DFT-r2SCAN predicts that Li4TiGeO6 in Cm has a mean linear thermal expansion at 300 K in the full quasi-harmonic approximation by r2SCAN of 14.8 10⁻⁶/K and a share of the positive part of the expansion at 300 K that modes with a negative Grüneisen parameter cancel, by r2SCAN of 0.0 %.